DFT results

B4CrGd (space group Pbam) / r2SCAN meta-GGA (remark: the magnetic order is undecided) / maximum magnetic moment on an individual atom: 6.95 μB / saturation magnetic polarisation J_s: 0.00 T / magnitude of the spin polarization at the Fermi level: 0.00 % / energy by which FM order is favored over the best competing order: -126 meV per magnetic atom
B2 RuTi (space group Pm-3m) / r2SCAN meta-GGA / crystal elongation from the Wulff construction: 1 / flatness of the Wulff polyhedron: 1 / percentage area of the main crystallographic form in the equilibrium habit: 46 % / weighted surface energy γ̄ (Wulff shape): 2.92 J/m² / formation energy at a particle size of 5 nm: -0.515 eV per atom / sphericity (Wulff construction): 0.97
Ag16Ge7O24P (space group P1) / HSE06 hybrid DFT / ρ: 6.22 g/cm3 / energy relative to competing phases: 40 meV/atom
KSbSn (space group P63mc) / HSE06+D3 / ΔH_f: -0.39 eV per atom